DFT results

Within PBEsol on r2SCAN+rVV10 geometries, the short-circuited TiN(111)/Pca2_1-ZrO2(001)/TiN(111) heterostructure with each electrode terminated by its Ti plane (8 cation planes thick, rock-salt TiN strained to fit the film, abrupt single-domain model, polarization counted from cubic fluorite, with 1/2 F added for each outermost cation at its top interface, polarized toward the top interface) (remark: not checked against measurements; includes any change in the interface's reconstruction) is found to have an energy change from the stoichiometric interface (relative to F2 at 0 K, uncorrected) of -4.55 eV per F added.